Calculated properties

## Al(CH₃)₃/Mo(321)
RPBE//rev-vdW-DF2 results
remark: the same calculation in rev-vdW-DF2 missed its lab check on binding energies; some starts fell apart, so it may be short-lived
harmonic free energy of adsorption at 10 Pa and 200 °C: 0.08 eV
harmonic free energy of adsorption at 10 Pa and 300 °C: 0.36 eV
harmonic free energy of adsorption at 10 Pa and 400 °C: 0.64 eV

## aqueous-phase [Co(C₂H₅O₇P₂)(H₂O)₄]−, octahedral, quartet, ligand bound by 2 phosphoryl O, protonated at alcohol O and phosphoryl O; ligand, in any protonation state: 1-hydroxyethane-1,1-diphosphonate
ωB97M-V/SMD//B3LYP-D4 with 12 explicit outer waters results
total outer-water charge (IAO): -0.20 e